bulk GaSb (F-43m) in which Mg substitutes for 6.25% of the Ga (N_Mg = 1.1×10²¹ cm⁻³), periodic array of neutral dopants, at the undoped r2SCAN+rVV10 lattice, no spin-orbit coupling
functional: TASK on r²SCAN geometries
remark: the same calculation in HSE06 missed its lab check
BM shift (undoped host, RBA, same hole density p): 0.732 eV
plasma effective mass of holes (undoped host, rigid bands, same carrier density): 0.334 m_e
unscreened intraband plasma energy ħω_p of the dopant-free host with the Fermi level rigidly shifted to the same hole density: 2.13 eV

quartz (silicon(IV) oxide) (P3221), O-site N complexed with Si-site Zr (N_O–Zr_Si), in its lowest form at each charge
functional: r²SCAN
remark: the pair may not be bound; the supercell may bias an open shell's anisotropy; not checked against measurements
lowest principal elastic dipole moment at charge 0 (positive sign: defect expands the lattice): 0.1 eV
P_2 (q = 0), elastic dipole tensor eigenvalue with P_1 ≤ P_2 ≤ P_3 (positive for expansion): 6.2 eV
largest principal value of the elastic dipole tensor in charge state 0 (positive for lattice expansion): 11.6 eV

interfacial P in a coherent heterostructure of Cu(111) and two h-BN layers, one solute atom per 0.66 nm², matched at 1:1 surface cells, rotated by 0°, BN strained by 0.7% and 0.7%
functional: RPBE+D4
remark: the same calculation in r2SCAN missed its lab check; an idealized interface, with no sites tried inside the BN; includes a transfer of charge that parted faces wouldn't have
Rice-Wang ΔW_sep per solute, solute retained on the cleaved BN surface (< 0 embrittling): 4.96 eV

intermediate in the aqueous oxidation of the Si-Si bond of Si(OH)3-Si(OH)3 (a cluster model of silicon) by H2O2, 3 further explicit waters, etchant at 1 mol/L, multistep oxidation; at this point: adduct
functional: B3LYP-D4/C-PCM
Si(central)–Si(leaving) bond length: 2.351 Å